rev-vdW-DF2 run on VHf2Pt2S10 (P-3m1) finished: ΔH_f = -1.05 eV atom⁻¹
HSE06 run on ZnCoSe2 (P-4m2) (remark: not the ground state; doubtful: it includes the strain energy of another functional's geometry) finished: ΔH_f = -0.63 eV atom⁻¹
r2SCAN run on Co2AuCuSn4 (P-3m1) finished: ΔH_f = 0.02 eV atom⁻¹
PBEsol run on Sr4AsBr5 (C2/m) finished: hole conductivity effective mass (directional harmonic mean) = 0.693 mₑ, Hill-averaged shear modulus G_H = 9.86 GPa, polycrystalline Young's modulus (Hill) = 24.73 GPa, VRH Poisson's ratio = 0.254, longitudinal acoustic velocity (polycrystalline average) = 2.781 km/s
LDA run on HfAu4 (I4/m), in the TiAu4 lattice finished: near-Fermi-level density of states (DOS, window half-width ≈ 0.2 eV) = 0.267 states/eV per atom
HISS run on IrAl8 (I4/mmm) finished: calculated E_g = 0.00 eV
PBEsol run on LaTaN2O (Fmmm), -1.5% strain applied along the [100] axis finished: volume per atom = 12.8 Å3/atom
LDA run on CrFe2Ru (I4/mmm) (remark: doubtful: it includes the strain energy of another functional's geometry) finished: ΔH_f = 0.03 eV atom⁻¹
PBEsol run on LaMn2Si2C (P4/mmm), spins alternating (001) planes finished: near-Fermi-level density of states (DOS, window half-width ≈ 0.4 eV) = 0.710 states/eV per atom, highest spin moment of any atom = 0.247 Bohr magnetons, energy relative to the FM-initialized state = 3.39 meV per Mn atom
OFR2 run on MnRhCoAl (F-43m) finished: ΔH_f = -0.52 eV atom⁻¹
LDA run on C5H7I2N5 (Pnma) (remark: doubtful) finished: hole conductivity effective mass (directional harmonic mean) = 4.892 mₑ
rMS-RPBEl run on Co4CuRhAl2 (Cmmm) finished: net spin moment = 0.78 μB per atom